DFT results

With HSE06 + transition-state theory with a kT/h prefactor, we obtain for a Si dangling bond with three Si back-bonds in the near-interface region of Si(001) covered by SiO2 (0.7 Å into the Si from interface 2, total charge 0, reaction: Si-H → bare Si + H in a nearby bond) (remark: one path at one site in one model; this method missed its lab check) a log10(k_f/s⁻¹) with zero-point energy correction at 125 °C of -15.9 and a log10(k_f/s⁻¹) with zero-point energy correction at 400 °C of -3.9.

With B3LYP-D4/C-PCM, we obtain for the second transition state in the aqueous cleavage of the Si-C bond of Si(OH)2F-CH2SiH3 (a cluster model of SiC or SiCO) by two HF (3 further explicit waters, etchant at 1 mol/L, its parts already together, associative path; at this point: Si-F forms and 3 H transfers) a silicon–carbon separation along the bond to the leaving group of 1.901 Å, an imaginary frequency magnitude of 209 1/cm, a silicon–fluorine separation along the forming bond of 2.165 Å and an angle θ between the incipient bond and the bond to the leaving group (LG) of 85 °.

Calculations on Ge–O bond cleavage in Ge(OH)-OGeOH (a cluster model of GeO) by HCl in aqueous solution (3 more waters included explicitly, 1 mol dm⁻³ etchant with its components already associated, proceeds associatively) with ωB97M-V/C-PCM//B3LYP-D4 (remark: this method missed its lab check; no saddle was found, so a constrained structure stands in for it) yield a Gibbs free energy of the first transition state (Ge-O bond formation) relative to the separated reactants at 25 °C of 20.2 kJ/mol.

Calculations on interstitial Na at the 30° Shockley partial in Ge (space group Fd-3m) (Burgers vector 1/6⟨112⟩, line along ⟨110⟩, glide plane (111), core structure: glide set, with its core atoms paired along the line, one defect per 16.1 Å of line) with HSE06 on r2SCAN geometries (remark: the same calculation in r2SCAN missed its lab check in Si; an electronic state is unsure) yield a defect–dislocation binding energy at E_F = E_V + 0.11 eV, positive for attraction of 1.34 eV and a defect–dislocation binding energy at E_F = E_V + 0.61 eV, positive for attraction of 1.34 eV.

Calculations on Zr on Ir's site in amorphous Ir45Ta55 (mean over sites) with r²SCAN (remark: a learned potential made the glass) yield a net atomic charge of Zr from Bader analysis of 1.36 e, an atomic volume of Zr from Bader analysis of 12.9 Å3, a magnetic moment of the zirconium atom, m(Zr) of 0 μB and a minimum interatomic distance to Zr of 2.61 Å.

Calculations on C substituting for Al neighboring Mg substituting for Al in corundum (Al2O3) (charge state -1, C1 symmetry) with r²SCAN yield a mean separation of the defect's carbon atom from 3 neighbouring oxygen atoms of 1.403 Å and a net integrated spin magnetization of 1 μB.

Calculations on the reaction CH3* → CH2* + H* on Si-terminated IrSi(011) (axes b < a < c) precovered with 8.9 CH3 per nm² (supercell area of 1.57 nm²) with optB88-vdW//rev-vdW-DF2 (remark: not checked against measurements; the layer has a lower arrangement that the search missed) yield an energy of reaction with all species adsorbed separately of -0.44 eV.

Calculations on a Ga atom (neighbours O at 1.83, 1.85, 1.88 and 1.91 Å; nearest metal Zn at 3.17 Å; 4.55 Å from the defect) at an O vacancy holding one H (charge 0; as H on metal; the missing O was bonded to 2 Ga and 1 Zn; nearest metals Ga at 1.5 Å, Zn at 2.0 Å, In at 3.0 Å, Zn at 3.2 Å and Zn at 3.3 Å) in amorphous phase of In-Ga-Zn-O with 1:1:2 cation stoichiometry with HSE06 on r2SCAN geometries (remark: not checked against measurements; a learned potential made the glass; this method's Ga and In couplings were 30 to 70% too small in two measured radicals; the isotropic part lacks core polarization; this form is never the stable one in HSE06) yield a ⁶⁹Ga Fermi-contact hyperfine constant of 115 MHz, a principal value of A(⁶⁹Ga) with the smallest magnitude of 111 MHz, a ⁶⁹Ga hyperfine principal value (intermediate in magnitude) of 111 MHz and a principal ⁶⁹Ga hyperfine coupling constant of largest magnitude of 123 MHz.

With r2SCAN+rVV10 on rescaled r2SCAN geometries, we obtain for He at a vacancy trap on the Si sublattice of TiSi (space group Pnma, orthorhombic) (He at a site neighboring 3 Ti) (remark: not checked against measurements) a vacancy trapping energy of interstitial helium neglecting zero-point energy (positive when trapping is favorable) of 2.93 eV and a zero-point-corrected vacancy binding energy E_bind of interstitial He (ZPE from r2SCAN, positive when binding is favorable) of 2.93 eV.

Calculations on an O atom (bonded to 2 In and 2 Zn; 3.53 Å from the defect) at an O vacancy with one H 2.3 Å away (charge +1; as H on metal; the missing O was bonded to 1 In, 1 Ga and 1 Zn; the metals nearest to the vacant site are In at 2.1 Å, Zn at 2.4 Å, Ga at 3.3 Å, In at 3.5 Å and Zn at 3.7 Å) in low-density a-InGaZnO4 (ρ = 5.24 g/cm³) with r²SCAN (remark: not checked against measurements; a learned potential made the glass; includes a lasting rearrangement of the glass; without the cell's charged background, about 0.2 eV higher per unit of positive charge; with the core hole its sign may differ) yield an O 1s XPS binding energy shift (initial-state approximation) referenced to the mean of all O sites in the defect-free film of -0.11 eV and an O 1s binding energy shift in the initial-state approximation, relative to the same atom without the defect of -0.57 eV.

With r2SCAN+rVV10//rev-vdW-DF2, we obtain for dissociation of adsorbed H2 into 2 adsorbed H on Ir(211) precovered with 2.2 hexafluoroacetylacetonate per nm² (1.82 nm² cell, hfac: hexafluoroacetylacetonate) (remark: the same calculation in rev-vdW-DF2 missed its lab check on clean surfaces' barriers; the saddle is mainly another motion than the bond's breaking) a reverse activation barrier from the separately adsorbed products of 1.06 eV.

Calculations on Ta substituting for Hf in ordered Hf0.5Zr0.5O2 (space group Pc, monoclinic) (polar orthorhombic phase, Hf and Zr in alternate (001) planes, charge -1, spin 1, about C1 symmetry, nucleus: Zr with 7 O at 2.05 to 2.33 Å, 3.36 Å from the atom with the most spin) with DD-PBE0 on HSE06 geometries (remark: hardly checked against measurements for such a metal; the isotropic part is numerically unsure by about 3 MHz; the isotropic part lacks core polarization) yield an isotropic ⁹¹Zr HFCC of 4.32 MHz.

With LAK on r2SCAN geometries, we obtain for MgZnO2:Ce (space group Pmc2₁) with Ce substituting 6.25% of Mg, [Ce_Mg] = 1.3×10²¹ cm⁻³ (non-SOC calculation, ordered alloy host at its undoped r2SCAN lattice constants, periodic neutral impurity array) (remark: the same calculation in HSE06 missed its lab check) a calculated shift in band-gap energy when the undoped host is given as many electrons, balanced by a uniform positive background charge of -0.011 eV, an optical bandgap increase of the undoped host with as many excess electrons in a homogeneous neutralizing background of 1.085 eV, an electron optical mass in the jellium-doped pure host at equal carrier density of 0.504 m₀ and a bare plasma energy of the jellium-doped host at the same electron density of 1.90 eV.

With ωB97M-V//ωB97X-D3(BJ), we obtain for the gas-phase protolysis TaH2Cp2F + HF → TaHCp2F2 + H2 an Eckart κ(T) for the highest transition state at T = 100 °C of 1.3, an Eckart κ(T) for the highest transition state at T = 200 °C of 1.2, an Eckart κ(T) for the highest transition state at T = 300 °C of 1.1 and an Eckart κ(T) for the highest transition state at T = 400 °C of 1.1.

Calculations on Zr substituting for Hf neighboring a Cu interstitial in monoclinic HfO2 (space group P2_1/c, monoclinic) (charge -1, atom: Zr with 7 O at 2.12 to 2.30 Å and 1 Cu at 2.58 Å, part of the defect) with PBEsol ΔSCF on r2SCAN geometries (remark: such values missed their lab check, which had only other elements) yield a ΔE_B(Zr 3d) relative to Zr_Hf (q = 0) of -1.32 eV.

Calculations on a Ga atom (neighbours O at 1.82, 1.84, 1.85 and 1.87 Å; nearest metal Ga at 3.01 Å; 2.05 Å from the defect) at an O vacancy (charge +2; the missing O was bonded to 1 In and 2 Ga; nearest metals Ga at 2.0 Å, Ga at 2.1 Å, In at 2.2 Å, Ga at 3.3 Å and Ga at 3.5 Å) in a-In-Ga-O (cation ratio In:Ga = 1:2) with LAK on r2SCAN geometries (remark: such values missed their lab check; a learned potential made the glass) yield a C_Q(⁷¹Ga) of 15.8 MHz and an EFG asymmetry parameter η of 0.43.

Calculations on the reaction Cu(hfac)(vtms)* → Cu(CF3C(O)CC(CF3)O)(vtms)* + H* on Al-terminated θ-CuAl2(001) precovered with 21.9 Cu per nm² (1.83 nm² cell, hfac: hexafluoroacetylacetonate, vtms: vinyltrimethylsilane, SiC5H12) with optB88-vdW//rev-vdW-DF2 (remark: the same calculation in rev-vdW-DF2 missed its lab check on clean surfaces' barriers; the surface itself rearranges; the layer rearranges into a lower form than its reference; it may split as it lands; counts from the reactant's rearranged layer; the top may be too high, as its layer is in a higher form than the reactant's; the layer is metastable) yield an E_TS − E_IS, with the adsorbed reactant as initial state of 1.86 eV.

With HSE06 ΔSCF on r2SCAN+rVV10 geometries, we obtain for a Cl atom (bonded to Si) of intact adsorbed SiHCl3 on bare m-ZrO2(-111) surface (adsorbed at a surface density of 0.75 × 10¹⁴ per cm²) (remark: its lab check passed, but had no case like this; at best metastable, as a reacted form is lower) a Cl 2p3/2 core-level binding energy (CLBE, from the surface's pre-adsorption vacuum level, aligned to one measured peak) of 204.16 eV.

Calculations on B on N's site next to O on N's site in h-BN (space group P63/mmc) (at the measured lattice, charge 0, spin 1/2, about C1 symmetry, nucleus: B with 3 B at 1.55 to 1.58 Å, part of the defect and with the most spin) with DD-PBE0 on HSE06 geometries yield an a_iso(¹¹B) of 30.2 MHz, a ¹¹B anisotropic hyperfine constant b (A∥ = a + 2b) of 24.4 MHz, a C_Q(¹¹B) of 4.47 MHz and a spin-up minus spin-down electron count in the atom's Voronoi cell of 0.432 electrons.

Calculations on the reaction Al(CH3CH(CH2)CH3)(iPr-amd)* → Al(iPr-amd)* + CH3CH(CH2)CH3* on Al-terminated Ni2Al3(10-11) (iPr-amd: N,N'-diisopropylacetamidinate) with harmonic transition-state theory on RPBE//rev-vdW-DF2 (remark: a much lower path may exist) yield a log10 of the forward rate coefficient in s⁻¹ at 200 °C of 8.6, a log10 of the forward rate coefficient in s⁻¹ at 300 °C of 9.8, a log10 of the forward rate coefficient in s⁻¹ at 400 °C of 10.6 and a 300 °C reverse rate constant per site at unit coverages, log10(k/s⁻¹) of 10.4.

With LAK on r2SCAN geometries, we obtain for an O atom (bonded to 3 In at 2.11 to 2.24 Å) in amorphous In-Zn oxide (In:Zn = 2:1) (defect-free, quenched sample 4) (remark: such values missed their lab check; a learned potential made the glass) a ¹⁷O quadrupole coupling constant (C_Q) of -3.63 MHz.

With r2SCAN-D4//ωB97X-D3(BJ), we obtain for the gas-phase protolysis TaCl4I + HI → TaCl3I2 + HCl (remark: the same calculation in ωB97M-V missed its lab check on transition metals' reaction enthalpies) a Δ_rH(298 K) of 15.8 kJ/mol.

Calculations on O on C's site next to a vacancy of C in 4H-SiC (space group P63mc) (on the hexagonal site of C and the quasi-cubic site of C, net spin 1 μB at charge +3 and 0 μB at charge +2) with HSE (remark: one charge is never the lowest (negative U); the pair isn't bound at some charges; such values missed their lab check) yield a lattice relaxation energy in charge state +3, starting from the relaxed structure of charge state +2 of 0.54 eV, a HR factor, q = +3, starting at the q = +2 geometry of 11, a 1D effective phonon energy ħΩ, charge +3, +3/+2 CCD of 43 meV, a lattice relaxation energy in charge state +2, starting from the relaxed structure of charge state +3 of 0.58 eV, a HR factor, q = +2, starting at the q = +3 geometry of 11 and a 1D effective phonon energy ħΩ, charge +2, +3/+2 CCD of 50 meV.

Calculations on the recoil ejection of Ti from the surface of bare TiN(111), ending in Ti (one trajectory with 7.34 eV imparted along the outward normal to the topmost atom, Ti, held to the surface by 3 Ti-N bonds, 0.93 nm² surface cell at 0 K) with r2SCAN molecular dynamics yield an atomic-sphere magnetic moment of the Ti at t = 9.78 fs of 1.04 μB, an atomic-sphere magnetic moment of the Ti at t = 21.21 fs of 1.74 μB, an atomic-sphere magnetic moment of the Ti at t = 34.05 fs of 1.82 μB, an atomic-sphere magnetic moment of the Ti at t = 45.49 fs of 1.94 μB, an atomic-sphere magnetic moment of the Ti at t = 60.27 fs of 2.13 μB and an atomic-sphere magnetic moment of the Ti at t = 73.88 fs of 2.25 μB.